WC gives CaCdPF (space group P4/nmm) a formation energy of -1.91 eV/atom.

PBE gives HfNb2TiO8 (space group Cmm2) (uniaxial strain ε = -3% along [001]) (remark: doubtful) a density of states within about 0.4 eV of the Fermi level of 0.494 states/eV per atom.

PET-MAD-S 1.6 (machine-learned potential) predicts that TaSi4C5 (space group Imm2) (remark: without LO-TO splitting) has a highest zone-center phonon of 862 cm-1.

PBEsol predicts that PtZnSi (space group P-62m) (at 3 gigapascals) has a volume of 14.4 Å³/atom.

r2SCAN+rVV10 predicts that Hg2Sn (space group Fm-3m) has a density of states within about 0.2 eV of the Fermi level of 0.348 states/eV per atom, a mean Fermi velocity of 10.92 10⁵ m/s, an elastic constant C11 of 48.17 GPa, an elastic constant C12 of 43.32 GPa and an elastic constant C44 of -1.08 GPa.

PET-OMAD-S (machine-learned potential) gives CsYCdSe3 (space group Cmcm) (+1% (010) biaxial strain) an energy relative to the unstrained cell of 1.300 meV/atom and a mean in-plane stress, positive in tension of 0.671 GPa.

SevenNet-0 (machine-learned potential) gives La2FeAlO6 (space group P4/mmm) a bulk modulus of 177 GPa.

PBEsol gives PbHfO3 (space group I4/m) a density of 8.657 g/cm³, a mean distance to the nearest neighbour of 2.014 Å, a lattice constant a of 13.00 Å, a lattice constant c of 3.939 Å and a mean distance from the Hf site to its 4 nearest neighbours of 1.997 Å.

LDA predicts that HfPd4AuZn2 (space group R-3m) has a density of states within about 0.2 eV of the Fermi level of 0.499 states/eV per atom.

PBE+D3(BJ) predicts that AlOF (space group Pmmn) has a density of 3.384 g/cm³, a mean distance to the nearest neighbour of 1.852 Å, a lattice constant a of 2.863 Å, a lattice constant b of 3.661 Å, a lattice constant c of 5.804 Å and a mean distance from the F site to its 2 nearest neighbours of 1.847 Å.

PBE gives an isolated sheet of ScSbSe2Te a mean in-plane Young's modulus of the sheet of 66.62 N/m.

RPBE predicts that NaCuO (space group I4/mmm) has a computed band gap of 1.36 eV.

rVV10 predicts that InBNP (space group Amm2) has a volume of 18.1 Å³/atom.

GFN1-xTB (tight binding) predicts that Sn2Ge5Si5 (space group P3m1) has a lowest optical phonon at the zone centre (negative if imaginary) of 27.10 cm⁻¹.

In the lab, unstrained GaSb (phase not stated) shows a shear modulus of 34.2 GPa (isotropic average). In the lab, unstrained GaSb (zincblende, F-43m) shows a Young's modulus of 88 GPa (isotropic polycrystal average) and a Poisson's ratio of 0.31. PW91 predicts that GaSb (space group F-43m) (lattice fixed to that of InSb) has a shear modulus (Hill average) of 20.38 GPa, a Young's modulus (Hill average) of 42.27 GPa, an elastic constant C11 of 38.08 GPa, an elastic constant C12 of 3.78 GPa, an elastic constant C44 of 22.88 GPa and a Poisson's ratio (Hill average) of 0.037.

SevenNet-0 (machine-learned potential) predicts that TaNb3O8 (space group P2/m) has a shear modulus (Hill average) of 67.10 GPa, a Young's modulus (Hill average) of 180.9 GPa, a Poisson's ratio (Hill average) of 0.348, a longitudinal speed of sound in a polycrystal of 6.572 km/s, a transverse speed of sound in a polycrystal of 3.174 km/s and an elastic Debye temperature of 461.3 K.

PBE predicts that LuYAl2O6 (space group I-42m) (lattice fixed to that of LaYAl2O6) has a computed band gap of 3.76 eV.

PBE gives ZrW2MoN4 (space group P2/m) a computed band gap of 0.00 eV.

PET-OMat-S (machine-learned potential) predicts that L12 Ni3Pt (+0.75% (001) biaxial strain) has a volume of 12.2 Å³/atom.

PET-OMat-S (machine-learned potential) predicts that V3Pb (space group P63/mmc) (ε_biax = +1% in the (0001) plane, all other strains zero) has an energy relative to the unstrained cell of 2.133 meV/atom and a mean in-plane stress, positive in tension of 2.011 GPa.

EAM (force field) gives CoAgCu6 (space group P4/mmm) a shear modulus (Hill average) of 29.09 GPa, a Young's modulus (Hill average) of 80.50 GPa, an elastic constant C11 of 128.2 GPa, an elastic constant C12 of 108.5 GPa, an elastic constant C13 of 105.4 GPa and an elastic constant C33 of 145.9 GPa.

LDA predicts that CrMnSeTe (space group P3m1) (remark: doubtful: the run may have ended in a false, metastable or unconverged electronic or spin state) has a computed band gap of 0.00 eV.

PET-OMat-S (machine-learned potential) gives Al2AsSb (space group P-4m2) (remark: without LO-TO splitting) a highest zone-center phonon of 353 cm-1.

PBEsol gives YGaAl2O6 (space group R3) (lattice fixed to that of ScGaAl2O6) a computed smallest direct gap of 4.950 eV.